DFT results

Formula; System; Functional; Remark; Shortest nonbonded distance from adsorbate Mo to surface F [Å]; Largest change in Mo-O bond length on adsorption [Å]; Largest change in Mo-Cl bond length on adsorption [Å]
MoO2Cl2 adsorbed on fluorinated rutile GeO2(110) with 5.6 terminal and 5.6 bridging F per nm²; 0.93 intact molecules per nm²; r2SCAN+rVV10; at best metastable, as a reacted form is lower in r2SCAN+rVV10; 2.94; 0.006; 0.004